Computed values

formula, case, theory, remark, "infrared intensity (per cell, field normal to the surface) [km/mol]"
(111) face of silicon with one hydrogen atom chemisorbed on each outermost atom, "band of the symmetric C-H stretch of CH3 bonded to N (3 modes per cell) at the reacting site after the step Si-H* + Hf(NEtMe)4 → Si-Hf(NEtMe)3* + HNEtMe, slab model with a cell area of 1.2 nm²", r2SCAN+rVV10, "not checked against measurements; this method's intensities are noisy on Si and Ge, and weak ones by twofold or more; the product may have lower forms", 3.8
"SiO2(101) (α-cristobalite, 4.9 single silanols/nm²)", "band of the O-H stretch of OH bonded to Hf and Si (one mode per cell) at the reacting site after the step O-HfCl3* + NH3 → O-HfCl2(NH2)* + HCl (earlier: HfCl4 binds at O-H and loses Cl as HCl), slab model with a cell area of 1.6 nm²", rev-vdW-DF2, not checked against measurements; the product may have lower forms, 9.5